Simulation summary

* freestanding anatase-phase (I41/amd) TiO2 nanosheet with (112) faces and 10 cation layers, bare: PBEsol on r2SCAN+rVV10 geometries (remark: not checked against measurements) E_surf (mean of both faces) 0.9 J/m2, vacuum-level difference ΔE_vac between the two sides (absolute value) 0.01 eV
* amorphous Hf0.5Zr0.5O2 on amorphous SiO2, Hf atom (bonded to 7 O at 2.03 to 2.22 Å; 6.1 Å into the amorphous Hf0.5Zr0.5O2 from the interface) in a stack: HSE06 (remark: one small model of the interface) q_IAO(Hf) in the ground state 1.56 e